Relaxed structures from a DFT study of interstitial O near the interface of orthorhombic Hf0.5Zr0.5O2(100) on amorphous SiO2

They can include metastable forms and reference structures, such as a clean host or a free molecule. Learned potentials proposed many of the starting structures, and made any amorphous part.

A periodic cell (Hf25O175Si37Zr25), relaxed in r2SCAN:
262
Lattice="11.3069 0 0 0.0483 11.343 0 0 0 25.8547" pbc="T T T"
O 8.55 5.917 -0.002
O 11.231 10.165 0.037
O 6.743 1.023 0.148
O 2.937 5.981 0.072
O 4.975 7.605 0.141
O 9.327 1.829 0.25
O 7.29 8.842 0.212
O 5.002 4.201 0.325
O 2.483 10.832 0.337
O 0.183 6.454 0.391
Zr 9.206 4.086 0.823
Hf 3.522 9.138 0.919
Zr 2.466 1.683 1.071
Hf 1.399 5.002 1.206
Zr 11.28 8.452 1.151
Hf 5.987 2.84 1.297
Zr 4.688 5.85 1.288
Zr 6.792 10.658 1.286
Hf 10.449 0.53 1.379
Hf 8.239 7.394 1.387
O 1.872 8.118 1.717
O 8.77 10.716 1.724
O 4.363 1.735 1.811
O 11.006 3.828 1.792
O 6.588 6.279 1.894
O 0.798 1.074 2.448
O 7.671 3.378 2.429
O 3.054 5.522 2.509
O 5.221 10.2 2.455
O 2.058 3.288 2.55
O 8.883 5.638 2.603
O 4.209 7.839 2.605
O 9.888 7.916 2.56
O 6.609 1.056 2.716
O 11.004 10.169 2.655
O 2.656 10.063 2.792
O 7.426 8.769 2.918
O 2.93 0.116 3.025
O 9.769 1.665 3.043
O 5.261 4.166 2.953
O 0.708 6.125 3.053
Zr 0.213 2.861 3.59
Zr 7.08 5.154 3.639
Zr 2.417 7.364 3.623
Zr 4.849 0.678 3.701
Zr 9.23 9.709 3.695
Hf 5.612 8.639 3.944
Hf 8.01 1.88 4.014
Hf 3.447 4.088 4.024
Hf 10.274 6.316 4.029
Hf 1.136 10.866 4.008
O 3.629 2.075 4.541
O 10.296 4.238 4.516
O 5.833 6.593 4.487
O 1.146 8.731 4.476
O 8.112 11.143 4.534
O 0.489 1.325 5.042
O 5.041 10.406 5.036
O 7.294 3.592 5.067
O 2.781 5.839 5.066
O 9.539 8.121 5.058
O 1.69 3.572 5.247
O 8.464 5.855 5.244
O 3.912 8.141 5.228
O 6.212 1.332 5.329
O 10.717 10.412 5.263
O 4.709 4.312 5.722
O 6.945 8.855 5.661
O 2.426 11.067 5.692
O 9.179 2.044 5.768
O 0.142 6.515 5.768
Zr 2.31 1.815 6.277
Zr 9.106 4.116 6.318
Zr 4.586 6.395 6.266
Zr 0.058 8.629 6.287
Zr 6.875 10.907 6.306
Hf 10.374 0.666 6.627
Hf 8.106 7.458 6.594
Hf 3.643 9.723 6.616
Hf 5.854 2.924 6.675
Hf 1.362 5.148 6.654
O 6.426 6.265 7.121
O 1.923 8.572 7.113
O 4.143 1.757 7.195
O 10.956 3.994 7.175
O 8.692 10.859 7.177
O 0.836 1.151 7.612
O 7.622 3.463 7.732
O 3.143 5.691 7.675
O 9.877 7.979 7.651
O 5.405 10.271 7.668
O 4.282 8.017 7.849
O 11.037 10.241 7.832
O 2.001 3.414 7.947
O 8.776 5.72 7.857
O 6.539 1.189 7.983
O 7.505 8.608 8.321
O 9.769 1.778 8.432
O 5.236 3.979 8.428
O 0.757 6.283 8.359
O 3.061 10.845 8.371
Zr 6.943 5.255 8.93
Zr 2.507 7.458 8.876
Zr 9.219 9.767 8.902
Zr 4.755 0.674 8.975
Zr 0.184 2.917 8.967
Hf 10.213 6.45 9.19
Hf 1.217 10.857 9.152
Hf 5.695 8.743 9.296
Hf 7.936 1.961 9.366
Hf 3.422 4.07 9.358
O 1.207 8.795 9.645
O 5.694 6.647 9.686
O 10.304 4.386 9.828
O 3.531 2 9.999
O 8.283 11.309 9.976
O 0.629 1.242 10.124
O 9.608 8.187 10.241
O 2.731 5.856 10.262
O 5.148 10.495 10.274
O 7.301 3.736 10.427
O 8.41 6.014 10.416
O 10.714 10.414 10.374
O 3.891 8.24 10.543
O 6.189 1.488 10.646
O 1.601 3.579 10.639
O 7.027 8.985 10.942
O 11.312 6.581 11.03
O 4.663 4.331 11.061
O 2.259 10.865 11.128
O 9.166 2.24 11.16
Zr 2.183 1.581 11.53
Zr 9.044 4.317 11.514
Zr 4.457 6.441 11.459
Zr 0.149 8.701 11.456
Hf 10.006 0.448 11.683
Zr 6.748 10.994 11.701
Hf 8.245 7.599 11.847
Hf 1.237 5.304 11.868
Hf 5.906 3.079 12.129
O 6.391 6.422 12.163
O 1.846 8.259 12.293
Hf 3.368 9.547 12.317
O 10.872 4.029 12.527
O 0.276 1.516 12.626
O 8.477 11.144 12.607
O 3.013 5.843 12.851
O 9.901 8.226 12.891
O 3.478 1.01 12.979
O 8.785 5.851 13.014
O 10.993 10.37 12.96
O 5.181 10.417 13.114
O 6.089 1.302 13.163
O 7.451 3.851 13.245
O 4.622 7.791 13.189
O 1.902 3.31 13.28
Si 0.287 2.908 13.425
O 7.297 8.34 13.536
O 4.536 3.451 13.595
Si 6.114 7.289 13.578
Si 4.798 0.532 13.809
O 0.802 5.89 13.792
Si 10.351 9.317 14.031
Si 7.815 5.195 14.164
O 2.711 9.898 14.18
Si 2.282 6.156 14.342
Si 3.165 3.537 14.404
O 6.494 6.074 14.628
O 0.32 8.745 14.827
O 11.051 2.718 14.883
O 9.219 9.629 15.142
O 2.891 4.915 15.194
O 2.551 7.476 15.207
Si 1.888 8.961 15.191
O 4.746 0.686 15.436
O 2.853 2.373 15.49
O 8.691 4.995 15.502
O 0.356 0.302 15.983
Si 11.068 1.782 16.199
Si 4.084 1.846 16.395
O 9.534 7.362 16.452
O 9.51 1.611 16.587
O 5.055 3.155 16.553
Si 9.231 8.953 16.632
Si 9.416 5.776 16.738
O 1.802 9.577 16.708
O 10.811 5.014 17.059
Si 0.558 10.511 17.162
O 0.559 2.632 17.317
O 7.488 3.073 17.367
O 7.803 9.149 17.42
O 10.467 9.69 17.406
Si 6.024 3.587 17.774
O 3.643 1.43 17.906
Si 8.71 2.173 17.87
Si 11.102 3.812 18.124
O 6.084 5.171 18.137
O 8.633 5.573 18.121
O 0.817 0.004 18.517
O 8.12 0.909 18.668
O 9.753 3.095 18.715
Si 7.098 8.914 18.89
Si 7.326 5.807 19.005
O 5.526 2.777 19.081
O 5.487 9.089 19.164
O 0.713 4.327 19.321
O 7.314 7.378 19.298
Si 4.223 1.868 19.382
O 1.343 6.895 19.682
O 7.834 9.933 19.905
Si 8.473 0.044 19.982
Si 0.343 10.954 19.999
O 4.689 0.538 20.148
O 0.591 9.376 20.079
O 10.094 11.243 20.142
O 7.435 5.026 20.407
Si 1.18 5.434 20.371
O 3.116 8.743 20.413
O 3.276 2.653 20.458
Si 1.586 8.232 20.573
Si 4.723 8.809 20.59
O 2.613 5.078 21.003
O 1.025 0.452 21.154
O 7.957 0.875 21.238
O 5.063 4.33 21.301
O 5.243 7.445 21.298
Si 3.545 3.885 21.524
O 0.135 5.545 21.607
Si 4.693 0.163 21.73
Si 6.59 4.59 21.711
O 5.099 9.941 21.694
O 1.105 7.923 22.094
O 7.253 3.242 22.279
O 3.279 0.404 22.415
Si 7.247 1.644 22.427
Si 1.706 0.641 22.596
O 5.746 1.067 22.557
O 6.549 5.776 22.818
Si 0.434 6.609 22.799
Si 5.498 7.01 22.84
O 3.341 3.646 23.123
O 1.398 2.092 23.245
O 4.097 6.647 23.547
O 10.397 6.81 23.655
O 6.187 8.219 23.696
O 1.237 10.863 23.66
O 8.108 1.327 23.764
O 1.592 6.132 23.811
Si 2.483 2.829 24.253
Si 2.832 6.863 24.554
O 2.636 8.399 25.041
O 3.313 1.707 25.063
O 10.343 4.61 25.145
Si 10.112 6.294 25.191
Si 5.921 8.657 25.207
Si 1.154 11.025 25.25
Si 7.944 1.841 25.26
O 7.462 3.348 25.592
O 1.872 3.553 25.63
O 5.201 10.05 25.632
O 0.615 1.137 25.79
O 9.725 7.918 25.822

A periodic cell (Hf25O175Si37Zr25, charge +2), relaxed in r2SCAN:
262
Lattice="11.3069 0 0 0.0483 11.343 0 0 0 25.8547" pbc="T T T"
O 2.828 5.961 0.114
O 6.709 1.028 0.16
O 4.842 7.583 0.238
O 2.331 10.842 0.18
O 9.271 1.879 0.287
O 0.259 6.782 0.283
O 7.196 8.814 0.309
O 4.724 3.901 0.358
Hf 3.287 9.148 0.583
Hf 1.017 4.944 0.82
Zr 2.488 1.911 0.927
Zr 9.083 4.11 0.929
Zr 11.182 8.661 1.114
Zr 4.656 5.662 1.161
Zr 6.83 10.682 1.308
Hf 5.944 2.728 1.367
Hf 8.215 7.37 1.411
Hf 10.472 0.668 1.46
O 1.773 8.389 1.728
O 4.263 1.504 1.821
O 10.915 3.68 1.791
O 6.558 6.147 1.762
O 8.773 10.777 1.76
O 7.728 3.37 2.424
O 2.083 3.551 2.369
O 1.06 1.095 2.501
O 9.93 7.944 2.546
O 8.883 5.647 2.582
O 4.038 8.371 2.626
O 3.426 5.822 2.707
O 5.577 10.263 2.725
O 11.012 10.283 2.663
O 6.552 1.184 2.754
O 5.289 4.041 2.934
O 0.723 6.108 2.932
O 3.021 10.57 2.886
O 7.53 8.6 3.007
O 9.857 1.663 3.133
O 3.44 9.378 3.54
Zr 0.314 2.944 3.615
Zr 7.051 5.167 3.647
Zr 2.246 7.326 3.601
Zr 9.242 9.726 3.741
Zr 4.818 0.665 3.751
Hf 8.031 1.903 4.041
Hf 3.456 4.181 4.008
Hf 10.28 6.351 4.034
Hf 5.76 8.711 4.139
Hf 1.114 10.968 4.065
O 3.514 2.058 4.431
O 5.87 6.621 4.421
O 10.348 4.273 4.494
O 1.119 8.821 4.462
O 8.095 11.168 4.527
O 0.494 1.38 5.055
O 7.319 3.635 5.056
O 2.75 5.9 5.112
O 9.582 8.149 5.075
O 1.72 3.623 5.206
O 8.509 5.884 5.223
O 5.087 10.485 5.199
O 6.209 1.397 5.31
O 10.725 10.472 5.273
O 4.089 8.122 5.364
O 2.485 11.1 5.631
O 4.714 4.32 5.67
O 0.205 6.564 5.691
O 7.04 8.925 5.709
O 9.165 2.07 5.793
Zr 2.343 1.86 6.291
Zr 9.129 4.146 6.332
Zr 4.601 6.392 6.328
Zr 0.09 8.678 6.311
Zr 6.886 11.014 6.373
Hf 8.163 7.473 6.637
Hf 10.378 0.711 6.677
Hf 5.877 2.971 6.692
Hf 1.386 5.191 6.674
Hf 3.691 9.744 6.683
O 6.465 6.284 7.098
O 1.953 8.606 7.106
O 4.175 1.781 7.166
O 10.981 4.02 7.154
O 8.718 10.886 7.197
O 0.873 1.173 7.602
O 7.65 3.497 7.731
O 3.167 5.715 7.697
O 9.927 7.997 7.66
O 5.47 10.284 7.74
O 11.057 10.274 7.84
O 2.03 3.446 7.927
O 8.81 5.747 7.856
O 4.291 8.05 7.917
O 6.56 1.234 7.971
O 0.772 6.315 8.337
O 7.546 8.588 8.347
O 9.8 1.812 8.438
O 5.25 4.021 8.406
O 3.088 10.888 8.369
Zr 2.529 7.485 8.919
Zr 9.238 9.783 8.934
Zr 4.789 0.697 9.012
Zr 0.222 2.949 8.979
Zr 6.974 5.282 8.954
Hf 10.244 6.471 9.22
Hf 1.241 10.881 9.17
Hf 5.727 8.761 9.343
Hf 7.968 1.987 9.391
Hf 3.443 4.094 9.385
O 1.223 8.821 9.643
O 5.718 6.658 9.691
O 10.331 4.404 9.829
O 3.551 2.021 9.995
O 8.297 11.33 9.973
O 0.657 1.274 10.115
O 2.748 5.88 10.274
O 9.637 8.206 10.255
O 5.148 10.523 10.312
O 7.324 3.759 10.42
O 8.44 6.03 10.424
O 10.737 10.44 10.385
O 6.211 1.51 10.636
O 1.631 3.6 10.635
O 3.923 8.257 10.568
O 0.041 6.598 11.032
O 7.06 9.012 10.956
O 4.687 4.348 11.056
O 2.262 10.879 11.128
O 9.183 2.253 11.163
Zr 2.204 1.59 11.545
Zr 9.062 4.332 11.533
Zr 4.473 6.461 11.486
Zr 0.176 8.725 11.481
Hf 10.028 0.459 11.707
Zr 6.768 11.012 11.725
Hf 1.255 5.315 11.892
Hf 8.269 7.613 11.874
Hf 5.917 3.092 12.144
O 6.409 6.442 12.17
O 1.879 8.273 12.287
Hf 3.394 9.576 12.345
O 10.892 4.033 12.53
O 0.304 1.523 12.615
O 8.496 11.162 12.619
O 3.037 5.842 12.866
O 9.93 8.229 12.899
O 3.502 0.975 12.97
O 8.801 5.857 13.023
O 11.005 10.375 12.974
O 5.226 10.413 13.135
O 6.104 1.31 13.157
O 7.466 3.862 13.233
O 4.64 7.803 13.206
O 1.914 3.306 13.289
Si 0.298 2.907 13.435
O 7.32 8.348 13.548
O 4.539 3.442 13.586
Si 6.132 7.301 13.596
Si 4.827 0.528 13.82
O 0.826 5.892 13.805
Si 10.371 9.316 14.052
Si 7.827 5.196 14.174
O 2.732 9.898 14.196
Si 3.177 3.528 14.418
Si 2.306 6.15 14.363
O 6.508 6.077 14.633
O 0.347 8.736 14.824
O 11.024 2.676 14.869
O 2.908 4.904 15.209
O 2.584 7.472 15.215
Si 1.912 8.951 15.205
O 9.228 9.615 15.15
O 4.778 0.682 15.438
O 2.871 2.35 15.485
O 8.7 4.965 15.501
O 0.346 0.251 15.953
Si 11.059 1.73 16.185
Si 4.101 1.831 16.399
O 9.537 7.333 16.421
O 9.509 1.545 16.593
O 5.056 3.149 16.568
Si 9.224 8.918 16.634
Si 9.435 5.751 16.729
O 1.812 9.554 16.721
O 10.829 4.982 17.03
Si 0.545 10.47 17.143
O 0.565 2.588 17.285
O 7.508 3.046 17.34
O 7.796 9.101 17.428
O 10.466 9.639 17.41
Si 6.052 3.551 17.782
O 3.66 1.388 17.897
Si 8.716 2.139 17.866
Si 11.115 3.774 18.089
O 8.665 5.562 18.119
O 6.116 5.126 18.177
O 0.831 11.312 18.493
O 8.107 0.904 18.693
O 9.768 3.068 18.693
Si 7.092 8.874 18.901
Si 7.367 5.778 19.017
O 5.577 2.698 19.075
O 5.478 9.029 19.193
O 0.734 4.293 19.28
O 7.322 7.345 19.328
Si 4.248 1.825 19.363
O 1.287 6.89 19.669
O 7.81 9.912 19.908
Si 8.447 0.021 19.995
Si 0.313 10.942 19.974
O 4.653 0.498 20.168
O 0.588 9.378 20.154
O 10.068 11.216 20.161
Si 1.152 5.413 20.327
O 3.309 2.665 20.404
O 7.52 5.01 20.428
O 3.106 8.689 20.43
Si 1.572 8.202 20.583
Si 4.71 8.764 20.615
O 2.585 5.087 20.985
O 1.021 0.514 21.054
O 5.082 4.43 21.172
O 7.92 0.825 21.271
Si 3.588 3.921 21.417
O 5.21 7.411 21.366
O 0.088 5.492 21.562
Si 4.652 0.116 21.743
Si 6.598 4.588 21.676
O 5.078 9.899 21.721
O 1.123 7.838 22.113
O 7.164 3.207 22.265
O 3.219 0.319 22.425
Si 7.188 1.614 22.428
Si 1.66 0.678 22.5
O 5.695 1.018 22.59
O 6.556 5.733 22.837
Si 0.402 6.529 22.762
Si 5.482 6.942 22.883
O 3.466 3.64 23.024
O 1.421 2.167 23.1
O 4.108 6.48 23.617
O 10.375 6.759 23.642
O 1.034 11.014 23.6
O 8.064 1.368 23.783
O 1.54 5.964 23.782
O 6.104 8.144 23.808
Si 2.543 2.839 24.081
Si 2.775 6.713 24.505
O 2.551 8.298 24.833
O 3.291 1.699 24.949
Si 10.138 6.436 25.222
Si 0.984 11.201 25.18
Si 7.898 1.875 25.273
Si 5.837 8.61 25.306
O 1.88 3.583 25.422
O 10.637 4.769 25.452
O 7.39 3.377 25.651
O 5.113 10.02 25.71
O 0.584 1.306 25.838
O 8.614 5.886 25.804
O 9.609 7.997 25.815
O 11.05 10.373 25.848

A periodic cell (Hf25O175Si37Zr25, charge -1, net moment 1 μB), relaxed in r2SCAN:
262
Lattice="11.3069 0 0 0.0483 11.343 0 0 0 25.8547" pbc="T T T"
O 2.976 5.947 0.063
O 9.807 7.95 0.11
O 6.688 1.072 0.184
O 9.286 1.759 0.206
O 5.058 7.615 0.154
O 7.37 8.856 0.174
O 11.288 10.166 0.212
O 2.554 10.89 0.329
O 4.968 4.178 0.377
O 0.493 6.761 0.383
Zr 9.14 4.063 0.924
Hf 1.262 4.905 0.898
Hf 3.669 9.252 0.909
Zr 2.444 1.766 0.954
Hf 5.916 2.792 1.342
Zr 4.642 5.855 1.342
Zr 6.845 10.672 1.312
Hf 8.218 7.39 1.358
Zr 0.048 8.479 1.448
Hf 10.48 0.637 1.457
O 10.878 3.193 1.609
O 4.28 1.65 1.798
O 8.809 10.783 1.776
O 6.592 6.231 1.869
O 2.031 8.642 1.868
O 7.65 3.328 2.425
O 2.117 3.351 2.359
O 5.229 10.156 2.352
O 0.937 1.087 2.496
O 8.858 5.561 2.565
O 2.951 5.683 2.564
O 4.298 7.883 2.599
O 9.704 7.943 2.619
O 0.231 5.119 2.717
O 6.5 1.03 2.769
O 11.04 10.215 2.79
O 7.401 8.839 2.867
O 5.201 4.191 2.958
O 9.759 1.563 3.193
O 0.606 7.151 3.184
O 3.001 10.913 3.165
Zr 0.209 2.924 3.541
Zr 4.587 0.6 3.66
Zr 7.049 5.157 3.653
Zr 2.554 7.545 3.664
Zr 9.242 9.751 3.741
Hf 7.937 1.845 4.046
Hf 3.358 4.18 3.985
Hf 10.276 6.24 3.99
Hf 5.682 8.675 3.954
Hf 1.24 10.998 4.057
O 3.513 2.127 4.496
O 5.841 6.603 4.477
O 10.168 4.14 4.554
O 8.055 11.139 4.568
O 1.427 8.996 4.668
O 5.079 10.398 5.036
O 0.484 1.404 5.07
O 7.247 3.61 5.071
O 2.756 5.934 5.097
O 9.583 8.165 5.098
O 1.641 3.679 5.2
O 8.458 5.891 5.218
O 3.982 8.167 5.265
O 10.702 10.453 5.319
O 6.149 1.354 5.364
O 4.652 4.334 5.711
O 6.986 8.862 5.663
O 9.075 2.026 5.844
O 0.113 6.515 5.755
O 2.493 11.236 5.803
Zr 2.289 1.928 6.292
Zr 9.084 4.114 6.329
Zr 4.585 6.406 6.285
Zr 0.065 8.683 6.266
Zr 6.846 10.952 6.309
Hf 10.358 0.7 6.637
Hf 8.145 7.483 6.59
Hf 3.616 9.755 6.615
Hf 5.822 2.95 6.663
Hf 1.352 5.211 6.662
O 6.434 6.288 7.119
O 4.118 1.824 7.227
O 10.944 4.014 7.181
O 1.924 8.598 7.173
O 8.674 10.884 7.212
O 0.82 1.203 7.637
O 3.141 5.728 7.701
O 9.894 8.012 7.681
O 5.378 10.293 7.661
O 7.588 3.49 7.75
O 11.041 10.269 7.846
O 1.989 3.467 7.947
O 8.78 5.744 7.858
O 4.281 8.042 7.876
O 6.517 1.21 8.004
O 7.505 8.624 8.336
O 5.221 4.037 8.435
O 0.751 6.314 8.376
O 3.061 10.854 8.42
O 9.756 1.813 8.469
Zr 6.938 5.287 8.923
Zr 2.508 7.495 8.894
Zr 9.216 9.795 8.901
Zr 4.73 0.699 8.974
Zr 0.174 2.945 8.968
Hf 10.206 6.485 9.196
Hf 1.208 10.889 9.159
Hf 5.695 8.767 9.292
Hf 7.914 1.989 9.366
Hf 3.416 4.109 9.36
O 5.685 6.672 9.704
O 1.204 8.827 9.676
O 10.294 4.415 9.84
O 3.518 2.033 10.012
O 8.277 11.337 10.005
O 0.624 1.27 10.142
O 2.726 5.884 10.284
O 9.602 8.215 10.264
O 5.164 10.521 10.268
O 7.289 3.766 10.435
O 8.401 6.043 10.419
O 10.705 10.444 10.383
O 1.586 3.61 10.646
O 3.889 8.27 10.577
O 6.175 1.519 10.656
O 11.307 6.607 11.041
O 7.018 9.003 10.964
O 4.653 4.354 11.076
O 9.145 2.266 11.182
O 2.25 10.89 11.154
Zr 2.173 1.612 11.533
Zr 9.039 4.34 11.509
Zr 4.458 6.464 11.474
Zr 0.141 8.73 11.461
Hf 9.985 0.474 11.687
Zr 6.751 11.017 11.693
Hf 1.23 5.328 11.871
Hf 8.241 7.621 11.853
Hf 5.904 3.1 12.122
O 6.393 6.43 12.183
O 1.832 8.281 12.322
Hf 3.353 9.565 12.319
O 10.862 4.053 12.542
O 0.26 1.536 12.639
O 8.472 11.157 12.628
O 3.005 5.86 12.864
O 9.901 8.238 12.906
O 3.473 1.038 12.984
O 8.786 5.868 13.014
O 10.988 10.392 12.968
O 5.171 10.432 13.1
O 6.089 1.32 13.165
O 7.449 3.862 13.249
O 4.624 7.793 13.221
O 1.896 3.329 13.28
Si 0.28 2.93 13.43
O 4.537 3.471 13.605
Si 6.118 7.296 13.597
O 7.3 8.348 13.559
Si 4.795 0.545 13.792
O 0.793 5.904 13.808
Si 10.352 9.335 14.032
Si 7.822 5.203 14.159
O 2.719 9.913 14.202
Si 3.16 3.554 14.399
Si 2.274 6.168 14.351
O 6.511 6.082 14.65
O 0.318 8.776 14.845
O 11.068 2.735 14.9
O 9.216 9.634 15.146
O 2.882 4.924 15.204
O 2.542 7.484 15.226
Si 1.891 8.974 15.201
O 4.745 0.682 15.422
O 2.844 2.381 15.48
O 8.722 4.984 15.482
O 0.382 0.301 15.984
Si 11.09 1.779 16.199
Si 4.074 1.836 16.369
O 9.561 7.352 16.447
O 9.532 1.581 16.585
O 5.045 3.14 16.56
Si 9.24 8.941 16.622
Si 9.441 5.763 16.716
O 1.804 9.575 16.729
O 10.831 5.004 17.069
Si 0.557 10.509 17.165
O 0.567 2.622 17.334
O 7.495 3.023 17.337
O 7.803 9.113 17.403
O 10.461 9.691 17.405
Si 6.037 3.525 17.775
O 3.625 1.39 17.868
Si 8.719 2.136 17.859
Si 11.096 3.796 18.134
O 8.636 5.543 18.082
O 6.092 5.101 18.173
O 0.784 0.009 18.526
O 8.141 0.876 18.671
O 9.742 3.076 18.708
Si 7.094 8.864 18.864
Si 7.351 5.763 18.994
O 5.567 2.652 19.056
O 5.478 9.007 19.126
Si 4.224 1.792 19.338
O 7.333 7.335 19.282
O 0.668 4.295 19.366
O 1.325 6.853 19.689
O 7.801 9.896 19.885
O 0.616 9.324 20.009
Si 0.326 10.897 19.995
Si 8.508 11.338 19.983
O 4.607 0.438 20.104
O 10.074 11.152 20.162
O 3.304 2.624 20.396
O 7.518 4.994 20.396
Si 1.175 5.402 20.395
O 3.135 8.674 20.418
Si 1.593 8.195 20.562
Si 4.745 8.736 20.572
O 2.636 5.05 20.955
O 0.996 0.347 21.182
O 7.941 0.813 21.247
O 5.106 4.346 21.171
O 5.281 7.385 21.288
Si 3.602 3.868 21.429
O 5.163 9.877 21.649
Si 4.668 0.074 21.689
Si 6.618 4.562 21.665
O 0.178 5.526 21.669
O 1.092 7.933 22.085
O 7.231 3.195 22.233
O 3.257 0.2 22.404
Si 7.195 1.601 22.405
O 5.68 1.053 22.474
Si 1.701 0.515 22.615
O 6.585 5.72 22.794
Si 0.49 6.615 22.842
Si 5.557 6.973 22.838
O 3.445 3.599 23.017
O 1.489 2.02 23.161
O 4.17 6.613 23.559
O 6.266 8.176 23.677
O 1.194 10.811 23.726
O 8.002 1.306 23.771
O 1.69 6.16 23.802
O 10.486 6.775 23.753
Si 2.606 2.752 24.124
Si 2.922 6.886 24.58
O 3.442 1.692 24.98
O 2.789 8.421 25.051
Si 5.994 8.655 25.182
Si 7.896 1.844 25.268
Si 1.159 10.987 25.328
O 1.921 3.494 25.436
Si 10.303 6.441 25.354
O 5.314 10.082 25.541
O 7.491 3.381 25.608
O 10.766 4.798 25.597
O 0.636 1.14 25.781
O 8.712 5.886 25.812
